Computed values

## W2PbO8 (P2/c, monoclinic), (011) face
r2SCAN results
E_surf: 0.43 J m-2

## In2ZnGeN4 (I-42m, tetragonal)
r2SCAN results
magnetic moment per atom: 0.00 μB/atom